When TiVSi4 (Amm2) is calculated with AM05 (remark: doubtful: it includes the strain energy of another functional's geometry), the heat of formation is -0.56 eV/atom.
We ran MACE-MPA-0 (machine-learned potential) on sodium aurate (NaAuO₂) (C2/m) and found that its heat of formation is -0.90 eV/atom.
We ran SevenNet-0 (machine-learned potential) on CrWSi₄ (Cmmm) and found that its heat of formation is -0.37 eV/atom.
When Si₄Sn₃Ge (Pm3̄m) is calculated with DFT-PBEsol, the heat of formation is 0.32 eV/atom.
We ran SCAN on Nb6C5N (P-31m) (remark: doubtful: it includes the strain energy of another functional's geometry) and found that its heat of formation is -0.68 eV/atom.
We ran rSCAN on a two-dimensional (2D) nanosheet of GaInSSe (R3m) (layer number N = 1) (remark: doubtful: it includes the strain energy of another functional's geometry) and found that its heat of formation is -0.69 eV/atom.
When a two-dimensional (2D) nanosheet of SnSTe (Pm) (layer number N = 1) is calculated with PET-OMAD-S (machine-learned potential) (remark: doubtful: it includes the strain energy of another functional's geometry), the heat of formation is -0.22 eV/atom.
When GeHfSn4N8 (Pm) is calculated with DFT (r2SCAN) (remark: doubtful: it includes the strain energy of another functional's geometry), the heat of formation is -0.12 eV/atom.
We ran PBEsol+D3(BJ) on a sheet of 4H-SnS2 (P63mc) (1 layer) and found that its heat of formation is -0.49 eV/atom.
We ran DFT-PBE on In3AsSbP (Cmc21) and found that its heat of formation is 0.01 eV/atom.
When a two-dimensional (2D) nanosheet of Mo₂W₂Se₃STe₄ is calculated with PET-OMat-S (machine-learned potential), the heat of formation is -0.39 eV/atom.
We ran PET-MAD-S 1.6 (machine-learned potential) on Heusler GaPd₂Li and found that its heat of formation is -0.71 eV/atom.
We ran DFT-PBEsol on LiC6 (P6/mmm) (remark: doubtful: it includes the strain energy of another functional's geometry) and found that its heat of formation is -0.05 eV/atom.
We ran MACE-MPA-0 (machine-learned potential) on Zn₂Hg₃Se₂Te₃ (R3m) and found that its heat of formation is -0.31 eV/atom.
When NbTa₂CN₂ (Amm2) is calculated with DFT-PBEsol (remark: doubtful: it includes the strain energy of another functional's geometry), the heat of formation is -1.17 eV/atom.
We ran DFT (LDA) on a two-dimensional (2D) nanosheet of Ge₂Bi₃SbTe₈ (Pm) (layer number N = 1) (remark: doubtful: it includes the strain energy of another functional's geometry) and found that its heat of formation is -0.11 eV/atom.
When Al₂Ga₂In₄SbAs₇ (Amm2) is calculated with DFT-PBEsol, the heat of formation is -0.24 eV/atom.
We ran DFT (LDA) on zincblende SnGe (remark: doubtful: it includes the strain energy of another functional's geometry) and found that its heat of formation is 0.05 eV/atom.
We ran PET-MAD-S 1.6 (machine-learned potential) on NaTiAsCl (R3m) and found that its heat of formation is -1.10 eV/atom.
When Mo₃S₄Se₂ (Cm) is calculated with PBE+D3(BJ), the heat of formation is -0.90 eV/atom.
When Hf4Nb2C3N3 (Pm) is calculated with DFT-PBE (remark: doubtful: it includes the strain energy of another functional's geometry), the heat of formation is -1.24 eV/atom.
We ran DFT-PBE on AlIn3Ga2Te4S4 (Pm) and found that its heat of formation is -0.37 eV/atom.
We ran PBE+D3(BJ) on a sheet of 1T-SnSe2 (P-3m1) (1 layer) and found that its heat of formation is -0.27 eV/atom.
We ran DFT-PBEsol on MgZn2As2P4 (P-42m) (remark: doubtful: it includes the strain energy of another functional's geometry) and found that its heat of formation is 0.11 eV/atom.